First-principles data

r²SCAN+rVV10 predicts that an isolated Ni adatom at the B-type step (triangular microfacet) on Mg(0001) (remark: the adatom is metastable, as it's lower once it enters or rearranges the surface) has a nearest-neighbour distance to Mg at the foot of the step of 2.37 Å and a size of the Hirshfeld local spin moment at the step foot of 0.00 μ_B.